Simulation summary

DD-PBE0 gives the point defect Er_Al (site 2 of 4) in Al6 As1 N5 (R3, no. 146) (1 in 12) a calculated HOMO-LUMO energy gap ΔE_HL of 3.019 eV, a total spin magnetic moment of the cell of 3 Bohr magnetons and a highest spin magnetic moment among all atomic sites of 2.950 Bohr magnetons.
revPBE0 predicts that P substituting for Se (next to 2 Pt and 1 Te) in Pt2SSe2Te (P21) (6.25% P) has a calculated HOMO-LUMO energy gap ΔE_HL of 1.163 eV, a total spin magnetic moment of the cell of 1 Bohr magnetons and a highest spin magnetic moment among all atomic sites of 0.277 Bohr magnetons.
DFT-HSE06 gives the point defect Al_Si (site 12 of 14) in ordered Ge0.125Si0.875 (R3m, no. 160) (1 in 42) a calculated HOMO-LUMO energy gap ΔE_HL of 0.000 eV.
DFT-HSE06 gives the point defect Co_Be in wurtzite beryllium oxide (1 in 36) a calculated HOMO-LUMO energy gap ΔE_HL of 5.424 eV, a total spin magnetic moment of the cell of 3 Bohr magnetons and a highest spin magnetic moment among all atomic sites of 2.498 Bohr magnetons.
DFT-PBEsol predicts that the point defect Ti_Zr^{×} in a sheet of ordered Zr0.5Ti0.5I2 (36-atom cell) has a calculated HOMO-LUMO energy gap ΔE_HL of 0.259 eV.
DFT-r2SCAN predicts that the point defect Ag_Cd (site 1 of 3) in Cd3 S4 Te1 Zn2 (C2, no. 5) (1 in 9) has a calculated HOMO-LUMO energy gap ΔE_HL of 0.000 eV.
r2SCAN+D3(BJ) predicts that the point defect Ga_Zn in a sheet of zinc indium selenide (1 in 4) has a calculated HOMO-LUMO energy gap ΔE_HL of 0.000 eV.
DFT-HSE06 predicts that the point defect Al_Sn (site 2 of 2) in Hg1 Sb4 Sn2 Zn1 (I-4, no. 82) (1 in 8) has a calculated HOMO-LUMO energy gap ΔE_HL of 0.000 eV.
DFT-PBEsol predicts that the point defect P_Se (site 2 of 3) in Pb3 S1 Se3 Sn1 (Pmm2, no. 25) (1 in 12) has a calculated HOMO-LUMO energy gap ΔE_HL of 0.000 eV.
DFT-r2SCAN gives a neutral Th-on-Fe antisite in ThFe4P12 (Im-3) (34-atom cell) a calculated HOMO-LUMO energy gap ΔE_HL of 0.089 eV.
DD-r2SCANH predicts that the point defect Sn_V in Li1 Rb2 S4 V1 (Fddd, no. 70) (1 in 4) has a calculated HOMO-LUMO energy gap ΔE_HL of 0.000 eV.
DFT-r2SCAN predicts that Al1 Ge8 Sn5 Te14 (P1, no. 1) (close pair) has a calculated HOMO-LUMO energy gap ΔE_HL of 0.000 eV.
rev-vdW-DF2 gives the point defect Bi_Ti in a sheet of titanium disulfide (1 in 12) a calculated HOMO-LUMO energy gap ΔE_HL of 0.000 eV.
PBE0-1/3 gives the point defect Cd_i^{×} in Al1 Cd1 La3 S7 (P6_3, no. 173) (24-atom cell) a calculated HOMO-LUMO energy gap ΔE_HL of 2.189 eV.
DFT-PBEsol predicts that the point defect Bi_Sn in Ag1 S4 Sc1 Sn1 (Imma, no. 74) (1 in 4) has a calculated HOMO-LUMO energy gap ΔE_HL of 0.000 eV.
DFT-PBEsol gives InGa2As2Sb (Cm) a calculated HOMO-LUMO energy gap ΔE_HL of 0.000 eV.
vdW-DF predicts that a neutral Ge vacancy in Cu2MnGeS4 (Pmn21) (32-atom cell) has a calculated HOMO-LUMO energy gap ΔE_HL of 0.000 eV.
LC-ωPBE gives F11 Na1 V1 Zr2 (C2/m, no. 12) a calculated HOMO-LUMO energy gap ΔE_HL of 9.030 eV and a highest spin magnetic moment among all atomic sites of 2.440 Bohr magnetons.
B3LYP predicts that the point defect P_O in zircon-type gadolinium vanadate (1 in 24) has a calculated HOMO-LUMO energy gap ΔE_HL of 1.808 eV, a total spin magnetic moment of the cell of 43 Bohr magnetons and a highest spin magnetic moment among all atomic sites of 6.946 Bohr magnetons.
r2SCAN+D3(BJ)-ATM gives a neutral Li interstitial in La2Y3LuO9 (P3m1) (45-atom cell) a calculated HOMO-LUMO energy gap ΔE_HL of 0.000 eV.
TASK gives vanadium at the Al position in Rh2O3(II)-type alumina (12.5% V) a calculated HOMO-LUMO energy gap ΔE_HL of 0.799 eV.
DFT (LDA) predicts that LaSe2 (Pma2) has a calculated HOMO-LUMO energy gap ΔE_HL of 0.000 eV.
WC predicts that the point defect V_Si^{×} (next to 4 Si) in Ge1 Si2 (Pmna, no. 53) (24-atom cell) (remark: doubtful) has a calculated HOMO-LUMO energy gap ΔE_HL of 0.000 eV.
LAK predicts that the point defect Bi_Sb (site 3 of 4) in Ge2 Sb4 Se1 Te7 (Pm, no. 6) (1 in 8) has a calculated HOMO-LUMO energy gap ΔE_HL of 0.119 eV.
DD-PBE0 gives the point defect V_F^{×} in Cl1 F2 Ge1 K1 (P2_1/m, no. 11) (40-atom cell) a calculated HOMO-LUMO energy gap ΔE_HL of 3.319 eV, a total spin magnetic moment of the cell of 1 Bohr magnetons and a highest spin magnetic moment among all atomic sites of 0.313 Bohr magnetons.
r2SCAN+D3(BJ)-ATM gives the point defect Li_In in hexagonal indium nitride (1 in 18) (remark: doubtful: the moment doesn't fit the electron count, so bands are partly filled on this k-mesh) a calculated HOMO-LUMO energy gap ΔE_HL of 0.000 eV.
mBEEF gives double perovskite Ca2FeOsO6 (P2_1/c, no. 14) (remark: doubtful: the moment doesn't fit the electron count, so bands are partly filled on this k-mesh) a calculated HOMO-LUMO energy gap ΔE_HL of 0.000 eV.
DFT-HSE06 gives the point defect Al_Sb^{×} (site 3 of 3) in Al5 As3 In1 Sb3 (P3m1, no. 156) (36-atom cell) (remark: doubtful: the moment doesn't fit the electron count, so bands are partly filled on this k-mesh) a calculated HOMO-LUMO energy gap ΔE_HL of 0.000 eV, a total spin magnetic moment of the cell of 1 Bohr magnetons and a highest spin magnetic moment among all atomic sites of 0.072 Bohr magnetons.
DFT-HSE06 gives a neutral Cd vacancy in Cd2SnO4 (C2/m) (28-atom cell) a calculated HOMO-LUMO energy gap ΔE_HL of 0.343 eV, a total spin magnetic moment of the cell of 2 Bohr magnetons and a highest spin magnetic moment among all atomic sites of 0.630 Bohr magnetons.
M06-2X gives the point defect Er_Sc in monoclinic wolframite scandium niobate (1 in 4) a calculated HOMO-LUMO energy gap ΔE_HL of 8.561 eV, a total spin magnetic moment of the cell of 3 Bohr magnetons and a highest spin magnetic moment among all atomic sites of 2.924 Bohr magnetons.
DFT-PBEsol gives Ir substituting for Ru in FeSi-type RuSi (P213) (1 in 16) a calculated HOMO-LUMO energy gap ΔE_HL of 0.000 eV.
PBEsol0 predicts that a neutral Co vacancy in CoIn2O4 (Fd-3m) (28-atom cell) has a calculated HOMO-LUMO energy gap ΔE_HL of 0.000 eV, a total spin magnetic moment of the cell of 11 Bohr magnetons and a highest spin magnetic moment among all atomic sites of 3.047 Bohr magnetons.